DFT results

SnF2 (P41212), -0.8% uniaxial strain along [100] by HSE06 (remark: doubtful: it includes the strain energy of another functional's geometry) => E(ε) − E(0) -0.140 meV atom⁻¹
tetragonal O₃RuSr (I4/mcm), uniaxial strain ∥ [100]: +1.2% by MACE-MPA-0 (machine-learned potential) => E(ε) − E(0) 0.725 meV atom⁻¹, axial stress under uniaxial loading (tensile positive) 1.558 GPa